DFT-PBEsol run on Y2InSn2 (P4/mbm), (100) surface plane, t_film = 3.9 Å finished: work function = 4.4 eV
rVV10 run on VSe5 (Cmcm), two-dimensional (2D) nanosheet, 2-layer stack finished: work function = 4.8 eV
DFT-r2SCAN run on V2Pd5 (C2/c), (100) surface, 12.1 Å film finished: work function = 4.4 eV
HSE12s run on BaPtIn3 (P4/nmm), (100) surface, 9.6 Å film finished: work function = 3.6 eV
MS-B86bl run on MoPt3 (Pmmm), (110) surface plane, t_film = 6.8 Å finished: work function = 5.3 eV
r2SCAN+SOC run on Au2SnBi (Pmmn), (100) surface plane, t_film = 11.0 Å finished: work function = 4.4 eV
DFT-PBEsol run on ScNb2Si2 (P4/mbm), (100) surface plane, t_film = 10.3 Å finished: work function = 4.0 eV
DFT-HSE06 run on Mo2RhNi (Pmmm), (110) surface plane, t_film = 8.8 Å finished: work function = 4.8 eV